First-principles data

HSE06 with spin-orbit coupling gives tetragonal AgI (P4/nmm) an excess of the least direct gap over the band gap by HSE06 with spin-orbit coupling of 0.00 eV and a narrowing of HSE06's band gap by spin-orbit coupling of 0.32 eV.